DFT results

face-centered cubic ruthenium
functional: PW91
density of states within about 0.4 eV of the Fermi energy: 1.122 states/eV per atom